Ta6O in C2/m, +1.2% biaxial strain in the (001) plane by r²SCAN -> longest distance from Ta to its first shell of neighbours 2.273 Å, strain normal to the (001) plane -1.194 %